DFT results

Q: What does r2SCAN on HSE06 geometries give for the complex formed by a C-on-B substitution and a Mg-on-B substitution in h-BN [P6₃/mmc, no. 194] (at the measured lattice, charge -1, spin 1/2, about C1 symmetry, nucleus: B with 3 N at 1.43 to 1.44 Å, 2.47 Å from the atom with the most spin) (remark: this charge is never the stable one; in a test radical the isotropic part was over 25% off the all-electron value)?
A: The a_iso(¹¹B) is 3.10 MHz and the dipolar hyperfine coupling T of ¹¹B (A∥ = a_iso + 2T) is 1.39 MHz.